r2SCAN+rVV10 gives Mo3RbTe3 (P6_3/m) a bulk modulus of 34 GPa.
r2SCAN predicts that a (100)-oriented GeV5 surface (Cmmm) has a surface formation energy of 2.55 J/m².